First-principles data

Pb2Se4SrTl2 (space group C2/m), on the lattice of Cs2SrPb2Se4 by r2SCAN0 → theoretical smallest direct gap 2.827 eV